DFT results

When LuBiS3 (P21/m) (temperature: 300) is calculated with Boltzmann equation in PET-MAD, on a structure that the potential relaxed and DFT didn't, the mean lattice thermal conductivity κ_L at 300 K (BTE, machine learning potential) is 2.27 W m⁻¹ K⁻¹, the MLIP-BTE lattice thermal conductivity κ_L in the best-conducting direction at 300 K is 3.40 W m⁻¹ K⁻¹, the phonon thermal conductivity κ_ph in the direction where it is lowest, from the Boltzmann equation with an ML potential at 300 K is 1.22 W m⁻¹ K⁻¹, the κ_L anisotropy (max/min) at 300 K from the phonon BTE with an ML potential is 2.79, the mean lattice contribution to the thermal conductivity at 300 K with all elements monoisotopic (Boltzmann equation, machine-learnt potential) is 2.27 W m⁻¹ K⁻¹ and the mode-averaged relative phonon linewidth ⟨Γ/ω⟩ (MLFF + BTE, 300 K) is 2.58 %. When Gd2Sn2O7 (#227) (temperature: 300) is calculated with Boltzmann equation in PET-OMat, on a structure that the potential relaxed and DFT didn't, the mean lattice thermal conductivity κ_L at 300 K (BTE, machine learning potential) is 3.04 W m⁻¹ K⁻¹, the MLIP-BTE lattice thermal conductivity κ_L in the best-conducting direction at 300 K is 3.04 W m⁻¹ K⁻¹, the phonon thermal conductivity κ_ph in the direction where it is lowest, from the Boltzmann equation with an ML potential at 300 K is 3.04 W m⁻¹ K⁻¹, the κ_L anisotropy (max/min) at 300 K from the phonon BTE with an ML potential is 1.00, the mean lattice contribution to the thermal conductivity at 300 K with all elements monoisotopic (Boltzmann equation, machine-learnt potential) is 3.06 W m⁻¹ K⁻¹ and the mode-averaged relative phonon linewidth ⟨Γ/ω⟩ (MLFF + BTE, 300 K) is 4.01 %.